{"compound": "RhCoNi2Pt2", "space_group": "Cm", "method": "r²SCAN", "electronic DOS in a window of about ±0.2 eV centered on the Fermi energy [states/eV per atom]": 0.989, "near-EF spin polarization [%]": -64.77, "max. atomic spin moment ms [μB]": 2.218}
{"compound": "Hf-Mo-Nb compound HfMoNb", "space_group": "No. 156", "method": "GGA-PBEsol", "electronic DOS in a window of about ±0.2 eV centered on the Fermi energy [states/eV per atom]": 1.035, "⟨vF⟩ [10⁵ m/s]": 3.882, "GH [GPa]": 42.14, "VRH Young's modulus [GPa]": 117.0, "structural energy difference relative to the P4/nmm form [meV per atom]": 35.06, "ν_VRH": 0.388}
{"compound": "Ag-Au compound Ag5Au2", "space_group": "No. 12", "method": "rSCAN", "electronic DOS in a window of about ±0.2 eV centered on the Fermi energy [states/eV per atom]": 0.261}
{"compound": "FeCo2Al4", "space_group": "I4/mmm", "method": "PBEsol+SOC", "electronic DOS in a window of about ±0.2 eV centered on the Fermi energy [states/eV per atom]": 0.430, "max. atomic spin moment ms [μB]": 0.188, "maximum on-site orbital magnetic moment (absolute value) [μB]": 0.006}
{"compound": "Sc-Rh-Cu compound Sc4Rh3Cu", "space_group": "No. 123", "method": "MS2", "electronic DOS in a window of about ±0.2 eV centered on the Fermi energy [states/eV per atom]": 0.448}
{"compound": "Pd6PbSb", "space_group": "P4/mmm", "method": "r²SCAN", "electronic DOS in a window of about ±0.2 eV centered on the Fermi energy [states/eV per atom]": 0.463}
{"compound": "yttrium scandium selenide YScSe", "space_group": "No. 129", "system": "biaxial ε∥ = -0.8%, (001) plane", "method": "GGA-PBEsol", "electronic DOS in a window of about ±0.2 eV centered on the Fermi energy [states/eV per atom]": 0.785, "elastic strain energy [meV per atom]": 1.551, "half-trace of the in-plane stress tensor (compression negative) [GPa]": -1.447}
{"compound": "Si4CSn3", "space_group": "No. 25", "system": "biaxial ε∥ = +1%, (001) plane", "method": "r²SCAN", "electronic DOS in a window of about ±0.2 eV centered on the Fermi energy [states/eV per atom]": 0.122, "elastic strain energy [meV per atom]": 1.638, "half-trace of the in-plane stress tensor (compression negative) [GPa]": 1.201}